Mg3NiPd2Ga3 (space group P-62m) | DFT-r2SCAN (remark: doubtful: the cell and its end members may not have kept one structure) | energy of mixing from MgPdGa and MgNiGa in the P-62m structure: -22.03 meV/atom